Computed values

With r²SCAN+D3(BJ)-ATM, we obtain for InO₄Rb₂Tl (P2/m, no. 10) a CBM effective mass of 0.31 m₀. Calculations on LiSc2BiO6 (R3) with r²SCAN+D3(BJ) yield a volume of 12.0 Å³/atom. Calculations on BaPtZnGa2 (I-4m2) with r²SCAN+SOC yield a ΔHf of -0.57 eV atom⁻¹. With r²SCAN+D3(BJ), we obtain for Br₃Cl₄IN₄ (P1̄, no. 2) a density ρ of 2.739 g/cc, a mean NN distance of 1.978 Å, an a-axis length of 7.561 Å, a lattice parameter b of 7.594 Å, a lattice constant c of 7.839 Å and an average distance from Br to its 2 nearest neighbors of 2.400 Å.